Calculated properties

compound  space group  theory  lightness in the CIE L*a*b* color space  CIELAB a* (+ red, − green)  b*  metric chroma C*$_{ab}$
monoclinic La$_5$BiS$_4$  C2/m, No. 12  r2SCAN+rVV10  54  -7  -6  9